1. GdNbO4 (I41/a): GGA-PBEsol lattice parameter a 5.220 Å, c lattice constant 11.03 Å, volumetric mass density 6.946 g cm⁻³, average nearest-neighbor distance 1.953 Å, minimum interatomic distance 1.871 Å